{"formula": "Rh3PtGa2", "sg": "P2/m", "case": "neutral Rh-on-Ga antisite, 24-atom cell, from the pure elements", "xc": "OFR2", "remark": "doubtful: it includes the strain energy of another functional's geometry", "formation energy [eV]": 1.84}
{"formula": "Mo5Nb2V5", "sg": "C2/m", "case": "Mo_Nb[0] defect, 36-atom supercell, elemental reference states", "xc": "MACE-MPA-0 (machine-learned potential)", "formation energy [eV]": -0.22}
{"formula": "Fe4HfTa", "sg": "F-43m", "case": "V_Ta[0] defect, 24-atom supercell, elemental reference states", "xc": "optB86b-vdW", "remark": "doubtful: it includes the strain energy of another functional's geometry", "formation energy [eV]": 3.00}
{"formula": "C5Cr2Hf2Nb", "sg": "R3m", "case": "V_Nb[0] defect, 40-atom supercell, elemental reference states", "xc": "DFT (PBEsol)", "formation energy [eV]": 6.18}